| Crystal | Symmetry | Method | Mean electron effective mass [m_e] |
|---|---|---|---|
| ZrHf₂Se₆ | No. 162 | DFT-LDA | 0.44 |